Computed values

r²SCAN run on monoclinic BaW2TeO9 (P2_1) finished: conduction-band effective mass = 3.40 m₀
r²SCAN+rVV10 run on cubic La6YTe8 (Fm-3m) finished: N(EF) = 0.53 per eV per atom
r²SCAN run on LiSeF5 (Cc) finished: valence-band separation Ev1 − Ev2 = 0.00 eV
r²SCAN+rVV10 run on PdRh2Te6 (P-31m) finished: C_abs/V of a small sphere in water (400–700 nm) = 15 μm²/μm³, C_abs/V of a small sphere in water (700–1350 nm) = 5.1 μm²/μm³
HSE06 run on monoclinic MnTiV4O12 (C2) finished: calculated energy gap = 2.17 eV
r²SCAN run on tetragonal Y5Sc4Ir4 (I4/m) finished: formation energy = -0.71 eV atom⁻¹
r²SCAN+rVV10 run on trigonal RbTlZrBr6 (P-31c) finished: E_hull = 72 meV/atom, cohesive energy = 3.55 eV atom⁻¹, density ρ = 4.19 g/cm3, DFT+SOC formation energy = -1.518 eV atom⁻¹
r²SCAN+U run on trigonal Sr3Fe3NbSi2O14 (P321) finished: magnetic polarization J = 0.19 T
r²SCAN run on tetragonal ThSiSe (I4/mmm) (remark: metallic, and in good metals electrons carry most of the heat) finished: K/μ = 1.62, longitudinal elastic wave velocity (vl) = 4.69 km s⁻¹, S-wave velocity VS = 2.73 km s⁻¹, Debye sound velocity vD = 3.03 km s⁻¹, Debye temperature (ΘD) = 314 K, minimum phonon thermal conductivity = 0.68 W/(m K)
r²SCAN run on tetragonal Ti4Ni4Si7 (I4/mmm) finished: N(EF) = 0.51 per eV per atom
r²SCAN run on PaMnH6 (R-3m) finished: shortest Mn–H bond length = 1.58 angstrom, shortest Pa–H bond length = 2.33 angstrom
r²SCAN run on monoclinic PdAgGa3 (C2/m) finished: shortest Pd–Ga bond length = 2.60 angstrom, shortest Ag–Ga bond length = 2.71 angstrom